DFT results

Task: estimate the r²SCAN+U result for Ni2Te3O8 (space group C2/c) (at 600 K).
Answer: frequency below which heat is carried in 100 nm grains (50%) 52 cm-1 and frequency below which heat is carried in 100 nm grains (90%) 215 cm-1